At the r2SCAN+rVV10 level, polar orthorhombic (Pca21) Hf0.5Zr0.5O2 with Mg on 3.12% of the cation sites, compensating vacancies on 1.56% of the O sites and uncompensated vacancies on 1.56% of the O sites (stress-free, one quasi-random Zr16Hf15MgO62 cell) (remark: not checked against measurements) shows a mean static permittivity (at fixed strain) of 23.7, a mean optical permittivity of 5.01, a static permittivity along the long axis a (at fixed strain) of 20.5, a static permittivity along b (at fixed strain) of 25.2 and a static permittivity along the polar axis c (at fixed strain) of 25.2.